At the r²SCAN+rVV10 level, C7H4BClF3KO (P21/c) shows a B quadrupolar coupling magnitude of 1.66 MHz, a highest-frequency B NQR line of 0.829 MHz, a V_zz at the O nucleus of -18.7 ×10²¹ V/m², an O quadrupolar asymmetry parameter η_Q of 0.31, an O quadrupolar coupling magnitude of 11.6 MHz and a highest-frequency O NQR line of 3.41 MHz.

According to r²SCAN+U+rVV10, K2Ni(CO3)2·4H2O (P21/c) has a formation energy per atom of -1.43 eV per atom.

At the DFT (r2SCAN) level, Cs2TlYF6 (Fm-3m) shows a mean Bader basin volume V_Bader of Cs of 38.4 Å³, a mean Bader basin volume V_Bader of Tl of 27.6 Å³, a mean Bader basin volume V_Bader of Y of 12.1 Å³ and a mean Bader basin volume V_Bader of F of 18.0 Å³.

According to DFT (r2SCAN), YPd3S4 (Pm-3n) has a shear modulus G of 28.1 GPa, an elastic modulus of 78.1 GPa, a Poisson's ratio of 0.39, a mass per unit volume of 6.00 g/cm³, a bulk modulus of 116 GPa and a universal anisotropy of 0.41.

At the DFT (r2SCAN) level, Ti2Nb4Ga3C3 (C2/c) shows a formation energy per atom of -0.71 eV per atom.

According to DFT (r2SCAN), Hf2TiC3 (P-3m1) has a ρ × λ (worst axis) of 26.5 ×10⁻¹⁶ Ω m².

At the DFT (r2SCAN) level, LiAgSe (Pmn21) shows an electron effective mass m_e* along the a direction of 0.15 m_0, an electron effective mass along the b axis of 0.27 m_0 and an electron effective mass along c of 0.36 m_0.

At the DFT (r2SCAN) level, Pd2Pt5Cu2 (C2/m) shows a Cu quadrupolar coupling magnitude of 4.65 MHz and a highest-frequency Cu NQR line of 2.33 MHz.

At the r²SCAN+U shifted to the HSE06 gap level, Cs2RbCrO4 (C2) shows a principal refractive index at 589 nm (7° from a) of 1.77, a RI at 589 nm (close to the ab-plane normal) of 1.77 and an index of refraction along b at a wavelength of 589 nm of 1.79.

According to r²SCAN+rVV10, Tl(HF)2(AsF6)F2 (P21/c) has a CBM effective mass of 0.74 m_0.

According to DFT (r2SCAN), Rb2PuTa3O12 (R-3m) has a m* of holes parallel to the (001) plane of 2.0 m_0 and a m_h* along c of 16 m_0.

According to DFT (r2SCAN), Ag7Al3 (C2/m) has an average Bader charge of Ag of -0.43 e and an average Bader charge of Al of 1.01 e.

According to DFT (r2SCAN), La4Zn3Ga (R-3m) has a closest La–Zn contact distance of 3.21 Å and a closest La–Ga contact distance of 3.26 Å.

At the DFT (r2SCAN) level, Sc4Rh3Ag (P4/mmm) shows a formation energy per atom of -0.87 eV per atom.

At the DFT (r2SCAN) level, Ta10Ge6B (P-31m) shows a 5d orbital population per Ta atom (occupied states) of 4.1, a centre of gravity of the occupied Ta 5d states with respect to the Fermi energy of -3.05 eV, a 4s orbital population per Ge atom (occupied states) of 1.2, a centre of gravity of the occupied Ge 4s states with respect to the Fermi energy of -10.25 eV, a 4p orbital population per Ge atom (occupied states) of 2.9 and a centre of gravity of the occupied Ge 4p states with respect to the Fermi energy of -4.40 eV.

At the r²SCAN+U level, FeScIrO6 (P-31c) shows a slope of E_g versus pressure of -8.3 meV/GPa, a calculated band gap volume deformation potential of 1.45 eV, a calculated volume deformation potential of the minimum direct band gap of 1.27 eV, a d ln M/d ln V of 0.28 and a bulk modulus of 176 GPa.

According to r²SCAN+rVV10, Rb2NaAgSe2 (Ibam) has an average Bader charge of Rb of 0.76 e, an average Bader charge of Na of 0.82 e, an average Bader charge of Ag of 0.20 e and an average Bader charge of Se of -1.27 e.

At the r²SCAN+rVV10 level, Li4Pa3Se8 (R-3m) shows a volume per atom of 26.6 Å³ per atom.

According to DFT (r2SCAN), AgRhS2 (R3m) has a CBM effective mass of 0.31 m_0.

At the r²SCAN+rVV10 level, Sn-119 Moessbauer spectrometry of Cd3SnBr8 (R-3m) shows an isomer shift (IS) at the Sn site relative to CaSnO3 or SnO2 of 4.30 mm/s, a nuclear quadrupole splitting of Sn of -0.18 mm/s, a V_zz at the Sn nucleus of 2.14 ×10²¹ V/m² and a Sn quadrupolar asymmetry parameter η_Q of 0.00.

According to r²SCAN+rVV10, Cs2EuCl5 (Pnma) has a 5p orbital population per Cs atom (occupied states) of 6.0, a centre of gravity of the occupied Cs 5p states with respect to the top of the valence band of -6.13 eV, a 5d orbital population per Eu atom (occupied states) of 1.8, a 4f orbital population per Eu atom (occupied states) of 6.3, a centre of gravity of the occupied Eu 4f states with respect to the top of the valence band of -1.03 eV and a 3p orbital population per Cl atom (occupied states) of 5.5.

According to DFT (r2SCAN), CaNb4O6 (P4/mmm) has a DOS at E_F of 0.20 per eV per atom.

According to r²SCAN+U, La2CoSnO6 (P21/c) has an electron density-of-states effective mass of 27 m_0, a N_C (300 K) of 3.5e+21 cm⁻³, a splitting between the lowest CB and the next like-spin CB of 0.00 eV, a hole effective mass m_h* of 3.9 m_0, a m_dh* of 3.8 m_0 and an effective density of states at the valence band edge at room temperature of 1.9e+20 cm⁻³.

According to DFT (r2SCAN), Sc2Pd3In (P-3m1) has a C11 of 193 GPa, a C12 of 95.9 GPa, a C13 of 91.7 GPa, a C33 of 201 GPa, a C44 of 31.9 GPa and a C14 of 13.8 GPa.

At the DFT (r2SCAN) level, K2Na3P3O10 (C2/c) shows a closest P–O contact distance of 1.50 Å, a closest Na–O contact distance of 2.34 Å and a closest K–O contact distance of 2.77 Å.

At the DFT (r2SCAN) level, Ti2PdCu (I4/mmm) shows a volume-normalized absorption cross section of a small nanosphere in water (400–700 nm) of 19 μm²/μm³ and a volume-normalized absorption cross section of a small nanosphere in water (700–1350 nm) of 5.5 μm²/μm³.

At the DFT (r2SCAN) level, Ag5Au6Ga (Cmmm) shows a 4p orbital population per Ga atom (occupied states) of 2.5 and a centre of gravity of the occupied Ga 4p states with respect to the Fermi energy of -4.10 eV.

At the DFT (r2SCAN) level, K4IO6 (R-3c) shows an O quadrupolar coupling magnitude of 7.47 MHz and a highest-frequency O NQR line of 2.08 MHz.

According to r²SCAN+U, LiMnInCl6 (P42nm) has a V_zz at the Li nucleus of 0.031 ×10²¹ V/m², a Li quadrupolar asymmetry parameter η_Q of 0.97, a Li quadrupolar coupling magnitude of 0.030 MHz, a highest-frequency Li NQR line of 0.017 MHz, a V_zz at the Mn nucleus of 1.52 ×10²¹ V/m² and a Mn quadrupolar asymmetry parameter η_Q of 0.59.

At the r²SCAN+U level, Co2O(PO4) (C2/c) shows a formation energy per atom of -1.80 eV per atom.

At the DFT (r2SCAN) level, Ti8NiAu3 (P4/mmm) shows a ρ × λ (worst axis) of 27.0 ×10⁻¹⁶ Ω m².

According to DFT (r2SCAN), Sc3InAl (Cmcm) has a volume per atom of 21.7 Å³ per atom.